According to RPBE//rev-vdW-DF2, CH$_{3}$CH(CH$_{3}$)NCHCH(a) → CH$_{3}$C(CH$_{3}$)NCHCH(a) + H(a) on the Al-terminated (100) face of NiAl has a barrier height from the adsorbed reactant to the transition state of 1.11 eV.
At the r2SCAN+rVV10//rev-vdW-DF2 level, the reaction Al(CH3CH(CH2)CH3)3* → Al(CH3CH(CH2)CH3)2* + CH3CH(CH2)CH3* on Al-terminated RuAl(100) precovered with 2.5 (Cp) per nm² (surface cell area 1.61 nm²) (remark: the same calculation in rev-vdW-DF2 missed its lab check on clean surfaces' barriers) shows a barrier height from the adsorbed reactant to the transition state of 0.91 eV and an apparent activation energy relative to the gas-phase reactant of -0.10 eV.
At the rev-vdW-DF2 level, HI* → H* + I* on D0₂₃-ZrAl$_{3}$(110), Al termination (remark: this method missed its lab check) shows a barrier height from the adsorbed reactant to the transition state of 0.00 eV and an apparent activation energy relative to the gas-phase reactant of -0.39 eV.
At the optB88-vdW//rev-vdW-DF2 level, the reaction Mo(PhMe)2* → Mo(cyclo[C(CH2)CHCHCHCHCH])(PhMe)* + H* on Mo(110) precovered with 9.1 CO per nm² (surface cell area 1.75 nm²) (remark: the same calculation in rev-vdW-DF2 missed its lab check on clean surfaces' barriers) shows a barrier height from the adsorbed reactant to the transition state of 0.36 eV and a transition-state destabilisation relative to the clean surface, both energies referenced to the gas (positive = less stable) of -0.12 eV.
At the r2SCAN+rVV10//rev-vdW-DF2 level, the reaction SiH2Cl2* → SiHCl2* + H* on Si-terminated IrSi(011) (axes b < a < c) precovered with 4.4 PF3 per nm² (1.57 nm² cell) (remark: the same calculation in rev-vdW-DF2 missed its lab check on clean surfaces' barriers) shows a barrier height from the adsorbed reactant to the transition state of 0.39 eV, a transition-state energy relative to the separately adsorbed products of 1.01 eV, an apparent activation energy relative to the gas-phase reactant of 0.02 eV and a transition-state destabilisation relative to the clean surface, both energies referenced to the gas (positive = less stable) of 0.53 eV.
At the r2SCAN+rVV10//rev-vdW-DF2 level, the reaction Ru(hfac)2(CO)2* → Ru(hfac)2(CO)* + CO* on Ru(0001) precovered with 3.8 CO per nm² (1.59 nm² cell, hfac: hexafluoroacetylacetonate) (remark: the same calculation in rev-vdW-DF2 missed its lab check on clean surfaces' barriers) shows a barrier height from the adsorbed reactant to the transition state of 0.14 eV and a transition-state destabilisation relative to the clean surface, both energies referenced to the gas (positive = less stable) of 0.26 eV.
At the RPBE//rev-vdW-DF2 level, the reaction HfH(cyclo[CCHCHCHCH])Cl* → HfH(cyclo[CCHCHCHCH])* + Cl* on Hf/N-terminated HfN(100) shows a barrier height from the adsorbed reactant to the transition state of 1.04 eV.
At the rev-vdW-DF2 level, the reaction cyclo[C(CH3)(NCH3)N(CH3)SiH]* → SiHC(CH3)(NCH3)2* on Ni/Si-terminated NiSi(010) (axes b < a < c) (remark: this method missed its lab check) shows a barrier height from the adsorbed reactant to the transition state of 0.25 eV.
At the r2SCAN+rVV10//rev-vdW-DF2 level, the reaction Si3H8* → SiH3SiHSiH3* + H* on Si-terminated C54-TiSi2(111) precovered with 15.4 F per nm² (1.36 nm² cell) (remark: the same calculation in rev-vdW-DF2 missed its lab check on clean surfaces' barriers; the surface itself rearranges; the layer rearranges into a lower form than its reference; an adsorbed state may be short-lived; it may split as it lands; the layer has a lower arrangement that the search missed; counts from the reactant's rearranged layer; the top may be too high, as its layer is in a higher form than the reactant's; may include a further rebuilding of the surface) shows a barrier height from the adsorbed reactant to the transition state of 2.60 eV.
According to rev-vdW-DF2, the reaction MoH2Cp2* → MoH2(cyclo[CCHCHCHCH])(Cp)* + H* on Si-terminated tetragonal MoSi2(112) precovered with 3.0 (Cp) per nm² (surface cell area 1.65 nm²) (remark: this method missed its lab check on clean surfaces' barriers; the search may have missed a lower arrangement of the layer) has a barrier height from the adsorbed reactant to the transition state of 1.25 eV and an apparent activation energy relative to the gas-phase reactant of 0.35 eV.
At the r2SCAN+rVV10//rev-vdW-DF2 level, the reaction Rh(CH2CHCH2)(CO)2* → Rh(CH2CHCH2)(CO)* + CO* on Rh(211) precovered with 7.5 O per nm² (1.07 nm² cell) (remark: the same calculation in rev-vdW-DF2 missed its lab check on clean surfaces' barriers; the layer rearranges into a higher form than its reference, and a lower one may exist; the slab's lower magnetic state isn't used) shows a barrier height from the adsorbed reactant to the transition state of 0.42 eV and an apparent activation energy relative to the gas-phase reactant of -2.59 eV.
At the r2SCAN+rVV10//rev-vdW-DF2 level, the reaction Cu(acac)2* → Cu(acac)* + acac* on Al-terminated θ-CuAl$_{2}$(001) precovered with 2.7 C$_{2}$H$_{5}$ per nm² (1.83 nm² cell, acac: acetylacetonate) (remark: the same calculation in rev-vdW-DF2 missed its lab check on clean surfaces' barriers; the surface itself rearranges; it may split as it lands; the saddle has no imaginary mode on a rigid slab; an earlier saddle may be higher) shows a barrier height from the adsorbed reactant to the transition state of 0.59 eV.
At the RPBE//rev-vdW-DF2 level, the reaction Si3H8* → SiH3SiHSiH3* + H* on Si-terminated NiSi2(111) precovered with 8.7 Cl per nm² (1.15 nm² cell) (remark: the surface itself rearranges; the reactant is unbound in this method, so this means little) shows a barrier height from the adsorbed reactant to the transition state of 2.69 eV.
At the r2SCAN+rVV10//rev-vdW-DF2 level, Co(CO)$_{4}$* → Co(CO)$_{3}$* + CO* on CoSi$_{2}$(111) with Si termination and a CH$_{3}$ precoverage of 5.4 per nm² (surface cell area 1.12 nm²) (remark: the same calculation in rev-vdW-DF2 missed its lab check on clean surfaces' barriers; the surface itself rearranges; only an estimate, as no saddle converged) shows a barrier height from the adsorbed reactant to the transition state of 0.34 eV.
According to optB88-vdW//rev-vdW-DF2, the reaction SiH2F* → SiH2* + F* on Si-terminated ZrSi2(021) (axes c < a < b) (remark: the same calculation in rev-vdW-DF2 missed its lab check) has a barrier height from the adsorbed reactant to the transition state of 0.76 eV.
At the RPBE//rev-vdW-DF2 level, the reaction MoH2Cp2* → MoH2(cyclo[CCHCHCHCH])(Cp)* + H* on Mo/N-terminated β-Mo2N(001) (remark: an adsorbate's ring lies on the surface, and has nearly left its metal; it probably has a faster way to split) shows a barrier height from the adsorbed reactant to the transition state of 0.65 eV.
According to optB88-vdW//rev-vdW-DF2, the reaction Ta((CH3)3CN)(N(CH3)2)2(NH)* → Ta((CH3)3CN)(N(CH3)2)(NH)* + N(CH3)2* on N-terminated ε-TaN(10-11) (remark: the same calculation in rev-vdW-DF2 missed its lab check) has a barrier height from the adsorbed reactant to the transition state of 0.52 eV.
At the optB88-vdW//rev-vdW-DF2 level, the reaction CCC* → C2* + C* on Al/Cu-terminated η2-CuAl(001) (axes b < c < a) (remark: the same calculation in rev-vdW-DF2 missed its lab check) shows a barrier height from the adsorbed reactant to the transition state of 1.10 eV.
At the rev-vdW-DF2 level, dissociation of adsorbed Si$_{2}$H$_{6}$ into adsorbed SiH$_{3}$SiH$_{2}$ and adsorbed H on Ni-terminated δ-Ni$_{2}$Si(100), axes ordered b < a < c, at a PF$_{3}$ precoverage of 2.9 nm⁻² (surface cell area 1.05 nm²) (remark: this method missed its lab check on clean surfaces' barriers; the layer rearranges into a higher form than its reference, and a lower one may exist; it may split as it lands) shows a barrier height from the adsorbed reactant to the transition state of 0.02 eV.
At the rev-vdW-DF2 level, the surface reaction O$_{2}$(a) → 2 O(a) on iridium (211) precovered with 1.6 hfac per square nanometre (1.82 nm² cell, hfac: hexafluoroacetylacetonate) (remark: this method missed its lab check on clean surfaces' barriers) shows a barrier height from the adsorbed reactant to the transition state of 0.01 eV and a transition-state energy relative to the separately adsorbed products of 2.02 eV.
At the r2SCAN+rVV10//rev-vdW-DF2 level, the reaction W(cyclo[CCHCHCHCHCH])* → W* + cyclo[CCHCHCHCHCH]* on Si-terminated tetragonal WSi2(112) precovered with 14.5 Si per nm² (surface cell area 1.24 nm²) (remark: the same calculation in rev-vdW-DF2 missed its lab check on clean surfaces' barriers; the surface itself rearranges; the layer rearranges into a higher form than its reference, and a lower one may exist; the search may have missed a lower arrangement of the layer) shows a barrier height from the adsorbed reactant to the transition state of 0.73 eV.
According to rev-vdW-DF2, the reaction SiH2Cl2* → SiHCl2* + H* on Ru/Si-terminated CsCl-type RuSi(110) precovered with 6.2 CO per nm² (0.97 nm² cell) (remark: this method missed its lab check on clean surfaces' barriers) has a barrier height from the adsorbed reactant to the transition state of 0.65 eV, a transition-state energy relative to the separately adsorbed products of 0.95 eV, an apparent activation energy relative to the gas-phase reactant of -0.48 eV and a transition-state destabilisation relative to the clean surface, both energies referenced to the gas (positive = less stable) of 0.92 eV.
At the r2SCAN+rVV10//rev-vdW-DF2 level, the reaction TiBr4* → TiBr3* + Br* on Al-terminated γ-TiAl(110) precovered with 8.8 CH3 per nm² (1.37 nm² cell) (remark: the same calculation in rev-vdW-DF2 missed its lab check on clean surfaces' barriers; the surface itself rearranges; the energy of spin polarization is rev-vdW-DF2's; the layer rearranges into a lower form than its reference; counts from the reactant's rearranged layer; the top may be too high, as its layer is in a higher form than the reactant's; the search may have missed a lower arrangement of the layer; may include a further rebuilding of the surface; the layer is metastable; only an estimate, as no saddle converged; the slab's lower magnetic state isn't used) shows a barrier height from the adsorbed reactant to the transition state of 0.84 eV.
According to RPBE//rev-vdW-DF2, the reaction SiH3CH3* → SiH2CH3* + H* on Si-terminated MnP-type RhSi(011) (axes b < a < c) precovered with 8.8 CH3 per nm² (1.58 nm² cell) (remark: the layer rearranges into a lower form than its reference; the layer has a lower arrangement that the search missed; the barrier may be too high, as the path starts above the reactants' lowest state; counts from the reactant's rearranged layer; the top may be too high, as its layer is in a higher form than the reactant's; the search may have missed a lower arrangement of the layer; the reactant is unbound in this method, so this means little) has a barrier height from the adsorbed reactant to the transition state of 2.20 eV.